Simulation summary

Q: What does r2SCAN+rVV10 give for the reaction Ge-H* + aniline → Ge-NHPh* + H2 on Ge(100)-(2×1), with one H on each dimer atom (1.28 nm² cell)?
A: The H-H separation at the saddle point (bond formed in the reaction) is 1.11 Å, the d_TS(N–Ge) of the bond formed in the reaction is 2.09 Å, the d_TS(Ge–H) of the bond cleaved in the reaction is 2.05 Å, the d_TS(N–H) of the bond cleaved in the reaction is 1.23 Å and the TS imaginary frequency (lower bound) is 1417 cm⁻¹.